First-principles data

Calculations on a C atom (in C10H9Co2O4; bonded to 2 C and 2 Co) of reacted dicobalt hexacarbonyl tert-butylacetylene (split into C10H9Co2O4 (on Ir), 2 × CO (on Ir) and H (on Ir)) on adsorbate-free Ir(111) (surface concentration Γ = 0.63 nm⁻²) with PBEsol ΔSCF on r2SCAN+rVV10 geometries (remark: not checked against measurements; other products may be lower) yield a core-level C 1s binding-energy shift (relative to C bonded to 2 C and 2 Co in gaseous CCTBA, after adding the adsorbate-free surface's work function) of -1.22 eV.
Calculations on the Ca_Al–C_Al complex in alpha-aluminum(III) oxide (charge -2, atom: C with 2 O at 1.32 to 1.40 Å, 1 Al at 2.25 Å and 1 Ca at 2.79 Å, part of the defect) with PBEsol ΔSCF on r2SCAN geometries (remark: such values missed their lab check; less sure, as charge may have moved towards the hole) yield a C 1s binding energy minus that of carbon substituting for aluminum in charge state +1 of -4.67 eV.
Calculations on a C atom (in CH3; bonded to 3 H, and to Pt of the surface) of the adsorbed product of the step SiMe3* → SiMe2* + Me* (earlier: SiMe3(NMe2) dissociates at its bond to NMe2) on adsorbate-free Pt(111) (surface concentration Γ = 0.94 nm⁻²) with PBEsol ΔSCF on r2SCAN+rVV10 geometries (remark: not checked against measurements; the program warned about the relaxation's electronic state; the product may have lower forms) yield a core-level C 1s binding-energy shift (relative to C bonded to 3 H and Si in gaseous SiMe3(NMe2), after adding the adsorbate-free surface's work function) of -0.71 eV.
With PBEsol ΔSCF on r2SCAN+rVV10 geometries, we obtain for a C atom (in CH3S; bonded to 3 H and S) of reacted MeSH (split into CH3S (on Hf) and H (on O)) on pristine (-111) facet of m-HfO2 (surface concentration Γ = 0.76 nm⁻²) (remark: not checked against measurements; other products may be lower) a core-level C 1s binding-energy shift (relative to C bonded to 3 H and S in gaseous MeSH) of -1.49 eV.
With r2SCAN ΔSCF on r2SCAN+rVV10 geometries, we obtain for a C atom (in C2H6Al; bonded to 3 H and Al) of the adsorbed product of the step AlMe3 → AlMe2* + Me* on adsorbate-free Cu(110) (surface concentration Γ = 0.93 nm⁻²) (remark: not checked against measurements; the product may have lower forms) a vacuum-referenced C 1s BE shift (adsorbate-free substrate's work function added) from the vapor-phase AlMe3 value for C with bonds to 3 H and Al of -1.62 eV, an initial-state part of the C 1s shift (relative to C bonded to 3 H and Al in gaseous AlMe3, after adding the adsorbate-free surface's work function) of 0.91 eV and a final-state (screening) part of the C 1s shift (relative to C bonded to 3 H and Al in gaseous AlMe3, after adding the adsorbate-free surface's work function) of -2.53 eV.
With r2SCAN ΔSCF on r2SCAN+rVV10 geometries, we obtain for a C atom (bonded to 3 H and O; C-O 1.44 Å; one of 2 alike) of intact adsorbed SiPh(OMe)3 on dried non-crystalline SiO2 with strained, surface-exposed Si and free OH at an areal density of 1.4 nm⁻² (surface concentration Γ = 0.69 nm⁻²) (remark: not checked against measurements; one small patch, and a learned potential made the glass; the surface is metastable, as it has a lower form; at best metastable, as a reacted form is lower) a ΔBE(C 1s) referenced to C with 3 H neighbors and one O neighbor in gaseous SiPh(OMe)3 of 0.20 eV, an initial-state part of the C 1s shift (relative to C bonded to 3 H and O in gaseous SiPh(OMe)3) of 1.15 eV and a final-state (screening) part of the C 1s shift (relative to C bonded to 3 H and O in gaseous SiPh(OMe)3) of -0.95 eV.
Calculations on a C atom (bonded to 3 H and C; one of 3 alike) of intact adsorbed tBuCOOH on bare Ru(0001) (coverage 0.99 per nm²) with r2SCAN ΔSCF on r2SCAN+rVV10 geometries (remark: not checked against measurements; the hole is probably overscreened in this small cell; a charge-transfer final state, so the main line may lie higher) yield a core-level C 1s binding-energy shift (relative to C bonded to 3 H and C in gaseous tBuCOOH, a mean over 3 such atoms, after adding the adsorbate-free surface's work function) of 0.11 eV and a final-state (screening) part of the C 1s shift (relative to C bonded to 3 H and C in gaseous tBuCOOH, a mean over 3 such atoms, after adding the adsorbate-free surface's work function) of -0.90 eV.
Calculations on a C atom (bonded to 3 H and O) of intact adsorbed MeOH on amorphous Ta2O5 with 4.7 OH per nm² (coverage 0.79 per nm²) with r2SCAN ΔSCF on r2SCAN+rVV10 geometries (remark: not checked against measurements; one small patch, and a learned potential made the glass; the surface is metastable, as it has a lower form) yield a C 1s XPS chemical shift from C bound to 3 H and one O in gaseous methanol of -0.89 eV, an initial-state part of the C 1s shift (relative to C bonded to 3 H and O in gaseous MeOH) of 0.56 eV and a final-state (screening) part of the C 1s shift (relative to C bonded to 3 H and O in gaseous MeOH) of -1.45 eV.
Calculations on a C atom (bonded to 3 H and N; one of 6 alike) of intact adsorbed SiH(NMe2)3 on pristine (-111) facet of m-ZrO2 (surface concentration Γ = 0.75 nm⁻²) with PBEsol ΔSCF on r2SCAN+rVV10 geometries (remark: not checked against measurements) yield a C 1s binding energy shift with respect to C bound to 3 H and one N in gaseous tris(dimethylamino)silane of -0.59 eV.
Calculations on a C atom (in a molecule with no bond to the surface; bonded to 3 C and Ru; one of 2 alike) of intact adsorbed Ru(EtCp)2 on NH2/NH-terminated β-Si3N4(0001) with 6.0 NH2 nm⁻² and 6.0 NH nm⁻² (surface concentration Γ = 0.67 nm⁻²) with PBEsol ΔSCF on r2SCAN+rVV10 geometries (remark: not checked against measurements) yield a core-level C 1s binding-energy shift (relative to C bonded to 3 C and Ru in gaseous Ru(EtCp)2) of -0.89 eV.
Calculations on a C atom (in C9H17N2Zr; bonded to 3 H and N; one of 4 alike) of reacted ZrCp(NMe2)3 (split into C9H17N2Zr (on O and Zn) and C2H6N (on Ga)) on bare amorphous InGaZnO4 (coverage 0.86 per nm²) with HSE06 ΔSCF on r2SCAN+rVV10 geometries (remark: not checked against measurements; one small patch, and a learned potential made the glass; other products may be lower) yield a C 1s XPS peak shift on the binding-energy scale, referenced to the C site bonded to 3 H and N in the gas-phase ZrCp(NMe2)3 precursor of 0.92 eV.
Calculations on a C atom (bonded to 2 Si and 3 Ti of the surface) of reacted CF (split into C (on Si and Ti) and F (on Ti)) on pristine C54 TiSi2(001) (surface concentration Γ = 0.64 nm⁻²) with r2SCAN ΔSCF on r2SCAN+rVV10 geometries (remark: not checked against measurements; the thin slab distorts; the surface is metastable, as it has a lower form; other products may be lower) yield a work-function-corrected C 1s binding energy shift vs. C with 4 bonded H neighbours in CH4 vapour (Φ of the adsorbate-free surface added) of -4.44 eV, a carbon 1s chemical shift (initial-state part, relative to carbon bonded to 4 H in CH4 vapour, after adding the work function of the surface without adsorbates) of 0.51 eV and a final-state (FS) term of the C 1s CLS (ref. C bound to 4 H in CH4 gas, adsorbate-free surface WF added) of -4.95 eV.
Calculations on Co on C's site in C in Fd-3m (charge +1, atom: C with 3 C at 1.51 Å and 1 Co at 1.74 Å, 1.7 Å from the defect) with PBEsol ΔSCF on r2SCAN geometries (remark: such values missed their lab check; one k-point can split like atoms by about 0.3 eV; less sure, as charge may have moved towards the hole) yield a ΔE_B(C 1s) relative to the perfect crystal of 0.15 eV.
With RPBE ΔSCF on r2SCAN+rVV10 geometries, we obtain for a C atom (in C12H27HfO3; bonded to O and 3 C; one of 3 alike) of reacted Hf(OtBu)4 (split into C12H27HfO3 (on O) and C4H9O (on Mo)) on Mo(110)-(2×1) with 0.5 ML of O in threefold hollow sites (surface concentration Γ = 0.55 nm⁻²) (remark: not checked against measurements; other products may be lower) a core-level C 1s binding-energy shift (relative to C bonded to O and 3 C in gaseous Hf(OtBu)4, after adding the adsorbate-free surface's work function) of -0.42 eV.
Calculations on the F_C–Be_Si complex in 4H-carborundum (4H polytype, charge +1, on the C site with 4 Si at 1.89 Å and the Si site with 4 C at 1.89 to 1.90 Å, atom: C with 1 Be at 1.80 Å and 3 Si at 1.84 to 1.85 Å, 1.8 Å from the defect) with PBEsol ΔSCF on r2SCAN geometries (remark: such values missed their lab check) yield a C 1s XPS chemical shift vs. the equivalent site in the defect-free crystal of -0.43 eV and a C 1s XPS chemical shift vs. the mean of all carbon sites in the defect-free crystal of -0.46 eV.
With PBEsol ΔSCF on r2SCAN+rVV10 geometries, we obtain for a C atom (bonded to 3 H and N; C-N 1.45 Å; one of 6 alike) of intact adsorbed Hf(NMe2)4 on hydroxylated MgO(111), with 13.1 bridging OH per nm² (coverage 1.09 per nm²) (remark: not checked against measurements) a carbon 1s core-electron binding-energy shift relative to C bonded to 3 H and N in gaseous Hf(NMe2)4, averaged over 8 such atoms of -1.87 eV.
With PBEsol ΔSCF on r2SCAN+rVV10 geometries, we obtain for a C atom (bonded to 3 H and C; one of 6 alike) of intact adsorbed SiH2(NHtBu)2 on adsorbate-free Si(100) with buckled Si-Si dimers in a p(2×2) arrangement (surface concentration Γ = 0.42 nm⁻²) (remark: not checked against measurements; at best metastable, as a reacted form is lower) a core-level C 1s binding-energy shift (relative to C bonded to 3 H and C in gaseous SiH2(NHtBu)2) of -0.62 eV.
With HSE06 ΔSCF on r2SCAN+rVV10 geometries, we obtain for a C atom (in C4H10AlO; bonded to H, O and 2 C) of the adsorbed product of the step O-H* + AlMe2(OiPr) → O-AlMe(OiPr)* + CH4 on hydroxylated β-Ga2O3(010) surface with 5.8 terminal and 5.8 bridging OH groups per nm² (surface concentration Γ = 0.73 nm⁻²) (remark: not checked against measurements; the product may have lower forms) a C 1s binding energy shift relative to C bonded to H, O and 2 C in gas-phase AlMe2(OiPr) of -0.47 eV.
With PBEsol ΔSCF on r2SCAN+rVV10 geometries, we obtain for a C atom (bonded to 3 H and C) of intact adsorbed HNEtMe on bare Rh(111) (coverage 1.01 per nm²) (remark: not checked against measurements) a core-level C 1s binding-energy shift (relative to C bonded to 3 H and C in gaseous HNEtMe, after adding the adsorbate-free surface's work function) of -0.83 eV.
With r2SCAN ΔSCF on r2SCAN+rVV10 geometries, we obtain for a C atom (bonded to 2 F and C, and to Ta of the surface; C-F 1.37 to 1.47 Å, C-C 1.51 Å, C-surface Ta 2.28 Å) of intact adsorbed hexafluorobutadiene on bare cubic TaN(100), distorted (coverage 0.65 per nm²) (remark: not checked against measurements; the thin slab distorts; the surface is metastable, as it has a lower form; the slab is probably too thin, so it may be 0.4 eV off; at best metastable, as a reacted form is lower) an E_B(C 1s) + Φ(adsorbate-free surface) − E_B(C 1s, C bonded to 2 F and C in C4F6 gas) of -4.51 eV, an initial-state term of ΔE_B(C 1s) relative to C bonded to 2 F and C in gaseous C4F6 (adsorbate-free work function φ added to the surface E_B) of -1.80 eV and a screening contribution to the C 1s binding energy shift with respect to C bound to 2 F and C in gaseous C4F6 (adsorbate-free surface work function added) of -2.71 eV.
With PBEsol ΔSCF on r2SCAN+rVV10 geometries, we obtain for a C atom (bonded to 2 H, O and C) of intact adsorbed EtOH on chlorinated rutile TiO2(110), with 2.6 terminal Cl and 2.6 bridging Cl per nm² (coverage 0.87 per nm²) (remark: not checked against measurements) a core-level C 1s binding-energy shift relative to C bonded to 2 H, O and C in gaseous EtOH of 0.06 eV.
With RPBE ΔSCF on r2SCAN+rVV10 geometries, we obtain for a C atom (bonded to 3 H and C; one of 3 alike) of intact adsorbed NEt3 on adsorbate-free Co(0001) (surface concentration Γ = 1.19 nm⁻²) (remark: not checked against measurements; the hole is probably overscreened in this small cell) a core-level C 1s binding-energy shift (relative to C bonded to 3 H and C in gaseous NEt3, after adding the adsorbate-free surface's work function) of -0.80 eV.
Calculations on a C atom (bonded to 3 H and S; one of 2 alike) of gaseous dimethyl sulfide (Me2S) (molecule in vacuo) with CCSD(T) with a fixed core hole on r2SCAN+rVV10 geometries yield a C 1s core-level shift with respect to C bound to 4 H atoms in gaseous CH4 of 0.34 eV.
With PBEsol ΔSCF on r2SCAN+rVV10 geometries, we obtain for a C atom (bonded to 3 H and N; one of 6 alike) of intact adsorbed HfCp(NMe2)3 on adsorbate-free Ta(110) (surface concentration Γ = 0.81 nm⁻²) (remark: not checked against measurements; partly dissociated, with a bond stretched by over 18%) an E_B(C 1s) + Φ(adsorbate-free surface) − E_B(C 1s, C bonded to 3 H and N in gas-phase HfCp(NMe2)3) of -0.20 eV.